compound & symmetry & system & functional & remark & top optical phonon [cm-1] & experiment \\
\hline
orthorhombic BaCu$_2$GeSe$_4$ & I222, orthorhombic & - & DFT-PBEsol & without LO-TO splitting & 279 & - \\
monoclinic NbSe$_2$I$_2$ & C2/m, monoclinic & - & HSE06+D3 & without LO-TO splitting & 355 & - \\
Bi2SSb2SeTe4 & Cm, no. 8 & uniaxial [001] strain of +2% & MACE-MPA-0+D3(BJ) (machine-learned potential) & without LO-TO splitting & 209 & - \\
Cu4 S1 Se1 Te2 & #156 & +2% biaxial strain parallel to (10-10) & DFT-PBEsol & without LO-TO splitting & 286 & - \\
Ti$_2$AuC MAX phase & - & - & PET-OMAD-S (machine-learned potential) & without LO-TO splitting & 651 & - \\
tetragonal Hf$_6$MoWCo$_4$ & I4/mmm, tetragonal & - & DFT-PBEsol & without LO-TO splitting & 204 & - \\
tetragonal Sr$_2$ScAg$_3$ & P4/mmm, tetragonal & - & PET-OMat-S (machine-learned potential) & without LO-TO splitting & 155 & - \\
HfTiCN & P2/m & - & PET-OMat-S (machine-learned potential) & without LO-TO splitting & 683 & - \\
trigonal YInGa$_2$N$_4$ & P3m1, trigonal & - & DFT-r2SCAN & without LO-TO splitting & 678 & - \\
monoclinic Ba$_2$P$_2$O$_7$ (barium pyrophosphate) & C2/m, monoclinic & - & AM05 & without LO-TO splitting & 1055 & - \\
tetragonal SnSe$_2$ (tin diselenide) & I$\bar{4}$2d, tetragonal & under uniaxial strain of -4.5% in the [110] direction & GAM & without LO-TO splitting & 222 & - \\
TiV2Ga3 & Cmmm & +2.4% uniaxial strain along [010], other dimensions held & DFT-HSE06 & without LO-TO splitting & 317 & - \\
rock-salt SnTe & Fm-3m & +1% uniaxial strain along [110] & DFT-PBEsol & without LO-TO splitting & 29 & unstrained SnTe (rock salt, Fm-3m): zone-centre TO phonon 3.2 meV (4 K) \\
monoclinic Na$_2$YAsO$_4$ & P2/m, monoclinic & - & DFT-r2SCAN & without LO-TO splitting & 517 & - \\
trigonal CdHfN$_2$ & P3m1, trigonal & - & DFT-PBEsol & without LO-TO splitting & 654 & - \\
orthorhombic Pt$_5$Tl & Cmmm, orthorhombic & - & PET-OMat-S (machine-learned potential) & without LO-TO splitting & 162 & - \\